First-principles data

* B27 TiSi: PBEsol+DMFT calculated VBM–CBM gap 0.0 eV [experiment: band gap = 0 eV (metallic, no gap)]
* ordered IrRh₂Al₁.₅Ga₁.₅ [No. 47], superlattice with a 1 + 1 repeat: r2SCAN+SOC calculated VBM–CBM gap 0.0 eV